Simulation summary

compound; case; method; remark; site-projected s spin magnetisation (PAW sphere) [electrons]; p component of the local spin magnetization in the PAW sphere [electrons]; nd↑ − nd↓ in the atom's PAW sphere [electrons]
amorphous InGaZnO4 (cooled at 270 K/ps); "In atom (neighbours O at 2.05, 2.08, 2.10 and 2.24 Å; nearest metal Ga at 2.94 Å; 2.4 Å from the defect) at an O vacancy (charge +1; the missing O was bonded to 2 In and 1 Ga; nearest metals In at 1.1 Å, In at 2.4 Å, Ga at 2.9 Å, Ga at 3.3 Å and Zn at 3.7 Å)"; HSE06 on r2SCAN geometries; "a learned potential made the glass; the structure isn't a minimum in HSE06; this form is never the stable one in HSE06"; 0.043; 0.042; 0.011